First-principles data

[harmonic transition-state theory on optB88-vdW//rev-vdW-DF2] dissociation of adsorbed MoO2F2 into adsorbed MoO2F and F on CO-precovered Mo(110) (10.7 CO per nm²), slab area 1.12 × 10⁻¹⁴ cm² per cell (remark: the same calculation in rev-vdW-DF2 missed its lab check on clean surfaces' barriers; the barrier may be too high, as the path starts above the reactants' lowest state; the layer rearranges into a higher form than its reference, and a lower one may exist; any barrier to entering the layer is left out; may be too fast, as any rise to the separated fragments isn't counted): log10 of the reactive sticking coefficient at 300 °C, neglecting site blocking by the layer = -0.1
[harmonic transition-state theory on RPBE//rev-vdW-DF2] the reaction H2O2* → OOH* + H* on Rh(111) precovered with 1.9 (EtCp) per nm², 1.57 nm² cell (remark: any barrier to entering the layer is left out; may be too fast, as any rise to the separated fragments isn't counted; a reactant or product has no intact minimum): log10 of the reactive sticking coefficient at 300 °C, neglecting site blocking by the layer = -5.6
[harmonic transition-state theory on optB88-vdW//rev-vdW-DF2] dissociation of adsorbed HCOOH into adsorbed HCOO and H on CO-precovered Ru(10-15) (8.9 CO per nm²), slab area 1.35 × 10⁻¹⁴ cm² per cell (remark: the same calculation in rev-vdW-DF2 missed its lab check on clean surfaces' barriers; the search may have missed a lower arrangement of the layer; any barrier to entering the layer is left out): log10 of the reactive sticking coefficient at 300 °C, neglecting site blocking by the layer = -0.4
[harmonic transition-state theory on optB88-vdW//rev-vdW-DF2] reaction Ir(CH2CHCHCH2)(Cp)* → Ir(CH2CHCCH2)(Cp)* + H* on Ir(111) precovered with 1.9 (Cp) per nm², slab area 1.61 × 10⁻¹⁴ cm² per cell (remark: the same calculation in rev-vdW-DF2 missed its lab check on clean surfaces' barriers; the layer has a lower arrangement that the search missed; any barrier to entering the layer is left out; may be too fast, as any rise to the separated fragments isn't counted): log10 of the reactive sticking coefficient at 300 °C, neglecting site blocking by the layer = 0.0
[harmonic transition-state theory on r2SCAN+rVV10//rev-vdW-DF2] reaction Cu(P(CH3)3)(Cp)* → Cu(cyclo[CCHCHCHCH])(P(CH3)3)* + H* on Al-terminated θ-CuAl2(001) precovered with 3.3 (Cp) per nm², slab area 1.83 × 10⁻¹⁴ cm² per cell (remark: the same calculation in rev-vdW-DF2 missed its lab check on clean surfaces' barriers; the surface itself rearranges; the layer rearranges into a higher form than its reference, and a lower one may exist; the search may have missed a lower arrangement of the layer; any barrier to entering the layer is left out; may be too fast, as any rise to the separated fragments isn't counted): log10 of the reactive sticking coefficient at 300 °C, neglecting site blocking by the layer = -7.8
[harmonic transition-state theory on rev-vdW-DF2] the reaction H2* → 2 H* on Si-terminated tetragonal WSi2(112) precovered with 9.6 N per nm², 1.24 nm² cell (remark: this method missed its lab check on clean surfaces' barriers; the layer has a lower arrangement that the search missed; the surface itself rearranges; counts from the reactant's rearranged layer; the top may be too high, as its layer is in a higher form than the reactant's; may include a further rebuilding of the surface): log10 of the reactive sticking coefficient at 300 °C, neglecting site blocking by the layer = -11.7
[harmonic transition-state theory on RPBE//rev-vdW-DF2] reaction Ti(N(CH3)2)4* → Ti(N(CH3)2)3* + N(CH3)2* on Si-terminated C54-TiSi2(111) precovered with 3.9 N(CH3)2 per nm², slab area 1.82 × 10⁻¹⁴ cm² per cell (remark: the search may have missed a lower arrangement of the layer; may be too fast, as any rise to the separated fragments isn't counted): log10 of the reactive sticking coefficient at 300 °C, neglecting site blocking by the layer = -41.3
[harmonic transition-state theory on r2SCAN+rVV10//rev-vdW-DF2] Al(CH3)2Cl* decomposition to Al(CH3)2* + Cl* over Al/Sc-terminated Al3Sc(111) with 10.3 atoms/nm² of predeposited scandium, slab area 1.16 × 10⁻¹⁴ cm² per cell (remark: the same calculation in rev-vdW-DF2 missed its lab check on clean surfaces' barriers; may include the slab's own magnetism; no saddle was found on the path; may be too fast, as any rise to the separated fragments isn't counted): log10 of the reactive sticking probability at 300 °C = 0.0
[harmonic transition-state theory on rev-vdW-DF2] the reaction SiCl4* → SiCl3* + Cl* on Co/Si-terminated CoSi(100) precovered with 3.2 Me-amd per nm², 1.56 nm² cell, Me-amd: N,N'-dimethylacetamidinate (remark: this method missed its lab check on clean surfaces' barriers; the layer has a lower arrangement that the search missed; the barrier may be too low, as DFT didn't follow the whole path; a lower path may have been missed; any barrier to entering the layer is left out; may be too fast, as any rise to the separated fragments isn't counted): log10 of the reactive sticking coefficient at 300 °C, neglecting site blocking by the layer = -2.4
[harmonic transition-state theory on r2SCAN+rVV10//rev-vdW-DF2] reaction Al(CH3CH(CH2)CH3)3* → Al(CH3CH(CH2)CH3)2* + CH3CH(CH2)CH3* on Al-terminated RuAl(100) precovered with 1.9 Me-amd per nm², 1.61 nm² cell, Me-amd: N,N'-dimethylacetamidinate (remark: the same calculation in rev-vdW-DF2 missed its lab check on clean surfaces' barriers; the barrier may be far too high, as the path may not begin at the reactant's lowest pose; the saddle has no imaginary mode on a rigid slab; any barrier to entering the layer is left out; may be too fast, as any rise to the separated fragments isn't counted): log10 of the reactive sticking coefficient at 300 °C, neglecting site blocking by the layer = -1.5
[harmonic transition-state theory on rev-vdW-DF2] reaction Ni(CH2CHCH2)(Cp)* → Ni(cyclo[CCHCHCHCH])(CH2CHCH2)* + H* on Ni/Si-terminated NiSi(111) precovered with 2.6 N(CH3)2 per nm², slab area 1.16 × 10⁻¹⁴ cm² per cell (remark: this method missed its lab check on clean surfaces' barriers; the barrier may be too high, as the path starts above the reactants' lowest state; the layer rearranges into a higher form than its reference, and a lower one may exist; any barrier to entering the layer is left out; may be too fast, as any rise to the separated fragments isn't counted): log10 of the reactive sticking coefficient at 300 °C, neglecting site blocking by the layer = -3.7